DFT results

C grain-boundary diffusion in fcc Cu along the Σ5 (210)[001] symmetric tilt boundary by RPBE (remark: the same calculation in r2SCAN missed its lab check) => excess energy of C on a substitutional site over the most favorable C configuration there 0.28 eV, energy penalty for interstitial occupancy by C relative to its most stable state there 0.00 eV